2H-SnS2 (P-3m1), -1.2% uniaxial strain along [1-100] by HSE06@PBE -> computed smallest direct gap 2.705 eV [experimental value: unstrained SnS2 (CdI2 type, P-3m1): smallest direct gap = 2.88 eV (single crystal, forbidden direct transitions, optical absorption)]
tetragonal BaAl2HfO6 (P4/mmm) by PBE -> hole mass (harmonic mean over directions) 2.052 m_e